DFT results

[r2SCAN shifted to the HSE06 gap] PdMgY₂O₆ (P2₁/c, no. 14): direct-transition absorption onset at α = 1 × 10⁴ cm⁻¹ = 3.63 eV, calculated optical absorption onset relative to Eg = 0.15 eV, direct-transition absorption onset at α = 10 × 10⁴ cm⁻¹ = 3.93 eV, direct absorption coefficient at 589 nm = 0.00 per μm, ideal solar cell efficiency η (thickness L = 0.5 μm, direct absorption) = 0.9 %
[r2SCAN+rVV10 shifted to the HSE06 gap] CuLiI₂ (I4̄2d, no. 122): direct-transition absorption onset at α = 1 × 10⁴ cm⁻¹ = 3.85 eV, calculated optical absorption onset relative to Eg = 0.06 eV, direct-transition absorption onset at α = 10 × 10⁴ cm⁻¹ = 4.80 eV, direct absorption coefficient at 589 nm = 0.00 per μm, ideal solar cell efficiency η (thickness L = 0.5 μm, direct absorption) = 0.2 %